{"formula": "the aqueous cleavage of the Si-N bond of Si(NH2)3-NHSiH3 (a cluster model of silicon nitride) by water (helped by ethylenediamine)", "case": "3 further explicit waters, etchant at 1 mol/L, an alternative to the lowest path found, associative path", "xc": "PBE0-D3(BJ)/SMD//B3LYP-D4", "remark": "this method missed its lab check; ωB97M-V's Si-N barriers are far below those from measured etch rates", "activation free energy at 25 °C (largest rise from the reactants or any earlier minimum) [kJ/mol]": 58.1}
{"formula": "one Cl atom on unsupported pristine monolayer WS2 in the 1H phase", "xc": "RPBE-D3(0) on r2SCAN+rVV10 geometries", "remark": "barely checked against measurements", "E(host) + E(free atom) − E(host + atom) at the lowest-energy site [eV]": 0.85, "energy relative to ½ Cl2 (at its deepest site) [eV]": 0.45}
{"formula": "amorphous SiO2 with 4.1 OH per nm²", "case": "etch step (*O)3SiF + H2O(g) + H2O(g) → (*O)2SiF(OH) + *OH + H2O(g) (H2O breaking the Si-O back bond, with a second H2O as the proton's relay), at the Si that starts bonded to F at 1.58, O at 1.60, O at 1.61 and O at 1.63 Å, whose 1.61 Å bond breaks, 1.45 nm² cell", "xc": "rev-vdW-DF2//r2SCAN+rVV10", "remark": "not checked against measurements; one patch of a glass that a learned potential made; one site of one small amorphous model; other bonds change too; the reference surface relaxed to a lower form; the surface is metastable, as it has a lower form", "reaction energy from separated reactants to separated products [eV]": -1.28, "reaction energy from separated reactants to adsorbed products [eV]": -1.82, "desorption energy E_des of the volatile product [eV]": 0.54}
{"formula": "p(2×1)-O/Mo(110) (0.5 ML, threefold hollow)", "case": "surface Mo atom (bonded to O and 10 Mo, and to F of the adsorbate; 1.1 Å below the adsorbate-free surface's top heavy atom; one of 4 alike) beside reacted SF6 (split into F3S (on O) and 3 × F (on Mo)), θ = 0.89 nm⁻²", "xc": "r2SCAN+rVV10", "remark": "other products may be lower", "bond length d(Mo-O) [Å]": 2.03, "shortest Mo–Mo bond length [Å]": 2.49, "largest bond length d(Mo–Mo) [Å]": 3.18, "r(Mo_surf–F_ads) [Å]": 2.09}
{"formula": "amorphous InGaZnO4", "case": "In atom (bonded to 5 O; 3.96 Å from the defect) at an O vacancy (charge 0; the missing O was bonded to 2 In, 1 Ga and 1 Zn; nearest metals In at 2.1 Å, Zn at 2.2 Å, In at 2.3 Å, Ga at 2.4 Å and Zn at 3.3 Å)", "xc": "LAK on r2SCAN geometries", "remark": "such values missed their lab check, which had only other elements; a learned potential made the glass", "¹¹⁵In quadrupole coupling C_Q (eQV_zz/h) [MHz]": -184}
{"formula": "cyclo[C(C(C)(CH3))CHCHC(CO)CHCH]* + O* → cyclo[C(C(C)(CH2))CHCHC(CO)CHCH]* + OH* on Ru(10-11)", "xc": "harmonic transition-state theory on RPBE//rev-vdW-DF2", "base-10 logarithm of the per-site forward rate constant in s⁻¹ at 200 °C and unit coverages": -0.4, "base-10 logarithm of the per-site forward rate constant in s⁻¹ at 300 °C and unit coverages": 1.9, "base-10 logarithm of the per-site forward rate constant in s⁻¹ at 400 °C and unit coverages": 3.6, "log10(k_rev/s⁻¹) at 300 °C, per site at unit coverages": 6.5}
{"formula": "aqueous cleavage of the Ge-H bond of GeH(GeH3)2-H (a cluster model of germanium) by water (helped by ethylenediamine)", "case": "explicit solvation by 3 further H2O, 1 mol dm⁻³ etchant, by an associative mechanism", "xc": "ωB97M-V/SMD//B3LYP-D4", "remark": "this method missed its lab check; the change with temperature is unreliable; rough, as its top isn't a saddle; ωB97M-V's barriers for Ge and SiGe are far above those from measured etch rates", "activation free energy at 80 °C (largest rise from the reactants or any earlier minimum) [kJ/mol]": 157.8, "log10 of the pseudo-first-order Eyring rate constant per bond in s⁻¹ at 80 °C and 1 mol/L etchant": -10.5}
{"formula": "the reaction 3 Ir(s) + SiH4(g) → Ir3Si(s) + 2 H2(g)", "xc": "rev-vdW-DF2", "remark": "not checked against measurements", "ΔEel for the reaction [eV]": -1.64, "reaction Gibbs energy at 200 °C with all gaseous species at partial pressures of 1 bar [eV]": -2.15, "reaction Gibbs energy at 300 °C with all gaseous species at partial pressures of 1 bar [eV]": -2.25, "reaction Gibbs energy at 400 °C with all gaseous species at partial pressures of 1 bar [eV]": -2.35}
{"formula": "acetylacetone (enol) adsorbed on Si(100)-(2×1), with one H on each dimer atom", "case": "adsorbed as the whole molecule, 0.85 per square nanometre", "xc": "r2SCAN+rVV10", "remark": "at best metastable, as a reacted form is lower in r2SCAN+rVV10", "q_ads (Bader, net) [e]": -0.04, "vacuum level shift upon adsorption [eV]": -0.87}
{"formula": "the gas-phase dissociative ionization e⁻ + InMe2(NHMe) → InMe(NHMe) + CH3⁺ + 2 e⁻", "xc": "B2GP-PLYP-D3(BJ)//ωB97X-D3(BJ)", "remark": "not checked against measurements", "thermochemical threshold at 0 K [eV]": 12.42}
{"formula": "free-standing wz-AlN(11-20) (bulk space group P6_3mc, thickness of 10 cation layers)", "case": "after adsorption of 4 H2O per 27 Å² on each of the two surfaces", "xc": "r2SCAN+rVV10", "remark": "not checked against measurements", "surface stress fxx (x along the 4.97 Å cell edge, tensile > 0) [N/m]": -0.19, "tension-positive surface stress at right angles to the cell's 4.97 Å side [N/m]": 0.37, "absolute value of the shear surface stress τxy with x parallel to the 4.97 Å lattice vector [N/m]": 0.31}
{"formula": "zinc-blende GaP", "case": "O-on-P substitution, spin-polarized, total moment 1 μB at charge state 0 and 0 μB at charge state -1", "xc": "HISS", "mass-weighted displacement ΔQ between charge states 0 and -1 [amu^½ Å]": 9.04, "largest atomic displacement between the 0 and -1 charge states [Å]": 0.87}
{"formula": "bare monoclinic HfO2(-111)", "case": "reaction MoF6 → MoF5* + F* (dissociative adsorption), 1.31 nm² cell", "xc": "r2SCAN+rVV10", "remark": "the saddle covers only a later part of the step", "zero-point correction to the activation barrier, from the start of the path [eV]": 0.00, "ΔZPE of the transition state relative to the separated reactants [eV]": 0.02}
{"formula": "amorphous In-Ga-Zn oxide (In:Ga:Zn = 1:3:2)", "case": "O atom (neighbours Ga at 1.87 Å (which has 4 O), In at 2.08 Å (5 O), In at 2.48 Å (6 O)), defect-free, quenched sample 1", "xc": "DFT-r2SCAN", "remark": "not checked against measurements; a learned potential made the glass", "O 1s binding energy shift in the initial-state approximation, relative to the O mean in the pristine film [eV]": -0.54}
{"formula": "dissociative electron capture by gaseous SF3Cl to give SF3 + Cl⁻", "xc": "B2GP-PLYP-D3(BJ)//ωB97X-D3(BJ)", "remark": "not checked against measurements", "thermochemical threshold at 0 K [eV]": -1.27}
{"formula": "CsCl-type IrAl", "case": "at the r2SCAN equilibrium geometry", "xc": "r2SCAN + Boltzmann transport with a constant mean free path", "remark": "not checked against measurements", "transverse orbital magnetoresistance ratio averaged over three axes for field times mean free path of 100 T nm [%]": 1.3, "transverse orbital magnetoresistance ratio averaged over three axes for field times mean free path of 1000 T nm [%]": 43, "longitudinal orbital magnetoresistance Δρ/ρ at Bℓ = 100 T nm, averaged over three axes [%]": 0.16, "longitudinal orbital magnetoresistance Δρ/ρ at Bℓ = 1000 T nm, averaged over three axes [%]": 2.4}
{"formula": "polar orthorhombic (Pca21) ZrO2 with S on 6.25% of the anion sites", "case": "σ = 0, Zr32O60S4 simulation cell, monodomain, direction 1 = longest axis, direction 3 = +P defined from the fluorite structure", "xc": "DFT-PBEsol", "remark": "not checked against measurements", "piezoelectric modulus d33 [pm/V]": -3.5, "piezoelectric modulus d31 [pm/V]": 1.6, "piezoelectric modulus d32 [pm/V]": -7.1, "piezoelectric modulus d15 [pm/V]": -3.9, "piezoelectric modulus d24 [pm/V]": 12.1, "effective piezoelectric coefficient d33,f of a clamped film along c [pm/V]": -5.74}
{"formula": "adsorbed MoO2Cl2 on β-Ga2O3(010) after fluorination to 2.9 terminal plus 8.7 bridging F per nm²", "case": "adsorbed as the whole molecule, 0.73 per square nanometre", "xc": "r2SCAN+rVV10", "remark": "the surface is metastable, as it has a lower form", "shortest adsorbate–surface Cl–Ga distance [Å]": 2.55, "shortest adsorbate–surface Mo–F distance [Å]": 2.10, "shortest adsorbate–surface O–Ga distance [Å]": 1.96, "largest Δd(Mo-Cl) on adsorption [Å]": 0.134, "largest Δd(Mo-O) on adsorption [Å]": 0.075}
{"formula": "4H-SiC (000-1) surface with the remaining sites H-covered", "case": "reaction H2(g) + Cl* → H* + HCl(g) (exchange with a surface group; the two bonds swap partners) at a surface C atom, with an H-terminated C neighbour, 0.98 nm² supercell", "xc": "HSE06-D3(BJ)//r2SCAN+rVV10 with a ωB97M-V cluster correction", "remark": "not checked against measurements", "adsorption energy before reaction (negative if bound) [eV]": -0.07, "reaction energy from separated reactants to separated products [eV]": -0.68, "reaction energy from separated reactants to adsorbed products, before desorption [eV]": -0.86, "desorption energy E_des (gaseous product) [eV]": 0.17}
{"formula": "N1 Ti1", "sg": "Fm-3m", "case": "under uniaxial tension along [211], all other stress components relaxed", "xc": "DFT-r2SCAN", "shortest interatomic distance d(Ti–N) at the highest stress for pairs that were neighbours before straining [Å]": 2.1, "max. Ti-N interatomic distance at max. stress (zero-strain neighbor list) [Å]": 2.36}
{"formula": "GaN (space group P63mc) with 1.39% O occupancy of the N sites (6.1×10²⁰ O atoms per cm³)", "case": "neutral dopants on a regular lattice, r2SCAN cell of the dopant-free crystal, SOC off", "xc": "TASK on r2SCAN geometries", "remark": "not checked against measurements", "penetration of the Fermi level into the rigid conduction band of the undoped host filled with as many electrons [eV]": 0.943, "rigid-band DOS at EF of the host at the same n-type carrier concentration [per eV per cm³]": 1.3e+21}
{"formula": "reactant complex of the gas-phase ligand exchange Rh(acac)3 + AlH3 → RhH(acac)2 + AlH2(acac)", "case": "singlet; acac: acetylacetonate", "xc": "r2SCAN-D4//ωB97X-D3(BJ)", "remark": "not checked against measurements", "enthalpy at 298 K with respect to the infinitely separated reactants [kJ/mol]": -92.5}
{"formula": "Hg1 Y1", "sg": "Pm-3m", "case": "at the r2SCAN equilibrium geometry", "xc": "PBEsol + Boltzmann transport with a constant mean free path", "remark": "the same calculation in r2SCAN missed its lab check; the mean Hall coefficient's sign depends on the scattering that is assumed", "ordinary Hall coefficient R0 in the weak-field limit at 295 K (negative for electron-like carriers) [×10⁻¹⁰ m³/C]": 0.784}
{"formula": "amorphous Al2O3 with 7.2 OH/nm²", "case": "reaction [C6H6N]* + GaMe3 → Me* + [C6H6N]GaMe2 (GaMe3 = trimethylgallium) at a full inhibitor layer of aniline (bound by aniline + OH* → C6H6N* + H2O; 4.5 per nm²), surface cell area 1.11 nm², p = 10 Pa", "xc": "transition-state theory on HSE06-D3(BJ)//r2SCAN+rVV10", "remark": "not checked against measurements; from a constrained structure, not a true saddle; one patch of a glass that a learned potential made; the slab has a lower form; with estimated vibrations", "log10(net TOF / s⁻¹) at 150 °C, without competing reactions": -30.7, "log10(net TOF / s⁻¹) at 250 °C, without competing reactions": -25.5, "log10(net TOF / s⁻¹) at 350 °C, without competing reactions": -21.9}
{"formula": "cleavage of adsorbed cyclo[CH(SiI3)CHCHCHCH] into adsorbed cyclopentadienyl and adsorbed SiI3 on the mixed Ni/Si-terminated NiSi(111) surface", "xc": "harmonic transition-state theory on rev-vdW-DF2", "remark": "this method missed its lab check on barriers", "200 °C forward rate constant, log10(k/s⁻¹)": 7.1, "300 °C forward rate constant, log10(k/s⁻¹)": 8.2, "400 °C forward rate constant, log10(k/s⁻¹)": 8.9, "log10(k_rev/s⁻¹) at 300 °C, per site at unit coverages": -2.5, "log10 of the reaction probability per incident gas molecule at 300 °C": 0.0}
{"formula": "an extra Cu atom in amorphous Na2Si2O5", "case": "charge +1, mean over cells", "xc": "DFT-r2SCAN", "remark": "a learned potential made the glass", "Bader charge on the copper (Cu) atom before migration [e]": 0.59, "net spin moment at the initial site of the migration path [Bohr magnetons]": 0, "shortest interatomic distance to Cu in the initial state of migration [Å]": 1.81, "lattice strain energy of the amorphous network before the migration jump [eV]": 1.31}
{"formula": "Gd-doped wurtzite GaN with Gd on 8.33% of cation sites", "case": "(0001) layer biaxially strained by -1%, one quasi-random Ga44Gd4N48 structure, one polar domain", "xc": "DFT (LDA)", "remark": "not checked against measurements", "stiffness matrix element C11 [GPa]": 334, "stiffness matrix element C12 [GPa]": 150, "stiffness matrix element C13 [GPa]": 118, "stiffness matrix element C33 [GPa]": 355, "stiffness matrix element C44 [GPa]": 81}
{"formula": "clean RuAl(110)", "case": "N atom (bonded to 2 C and Ti; N-C 1.45 Å, N-Ti 1.99 Å) of intact adsorbed Ti(NMe2)4, θ = 1.00 nm⁻²", "xc": "r2SCAN ΔSCF on r2SCAN+rVV10 geometries", "remark": "not checked against measurements", "initial-state part of the N 1s shift (relative to N bonded to 2 C and Ti in gaseous Ti(NMe2)4, after adding the adsorbate-free surface's work function) [eV]": 1.34}
{"formula": "the reaction Ti(N(CH3)2)(Cp)* → Ti(Cp)* + N(CH3)2* on Si-terminated TiSi(210) (axes b < c < a)", "xc": "rev-vdW-DF2", "remark": "this method puts whole depositions too far uphill", "ΔE_rxn (species adsorbed separately) [eV]": 0.77}
{"formula": "gaseous Cd2(S2CNEt2)4 in the saturated vapor over solid Cd2(S2CNEt2)4", "case": "molecular crystal, space group P21/c, 2 formula units per primitive cell", "xc": "r2SCAN-D4//rev-vdW-DF2", "remark": "the same calculation in rev-vdW-DF2 missed its lab check on differences between like compounds; melting and decomposition are ignored; this method overstates metal-organics' vapor pressures, on average over tenfold", "vapour-phase mole fraction at the temperature where the vapour pressure reaches 1 Torr": 0.00057}
{"formula": "CuAu-ordered Ga0.5Al0.5As", "sg": "P-4m2", "case": "Ag-on-Al substitution, alloy with an ordered atomic arrangement", "xc": "DD-RSH-CAM", "remark": "this charge state isn't settled", "nearest-neighbour Ag–As distance, charge state +1 [Å]": 2.57, "Ag displacement from the ideal lattice site, charge state +1 [Å]": 0.03, "nearest-neighbour Ag–As distance, charge state 0 [Å]": 2.52, "Ag displacement from the ideal lattice site, charge state 0 [Å]": 0.06, "nearest-neighbour Ag–As distance, charge state -1 [Å]": 2.53, "Ag displacement from the ideal lattice site, charge state -1 [Å]": 0.01}
{"formula": "gas-phase dissociative ionization e⁻ + SiH2(NEt2) → SiH(NEt2)⁺ + H + 2 e⁻", "xc": "ωB97M-V//ωB97X-D3(BJ)", "remark": "not checked against measurements", "thermochemical threshold at 0 K [eV]": 9.89}